Computed values

thermal ALD of Rh on Rh(111) from RhCp(CO)2, then (CH3)3CNH2, doses: 10 Pa for 2 s then 100 Pa for 10 s, with 5 s purges by a mean-field microkinetic model on rev-vdW-DF2 (worse than guessing on published processes) (remark: this model missed its lab check; the model has no sink for the precursor's carbon, so any that stays limits growth; no growth of Rh, with solid C favoured; that may be false, as this functional puts deposition too far uphill; not yet steady) => net growth per cycle (GPC) of Rh at 100 °C 0.020 atoms/nm²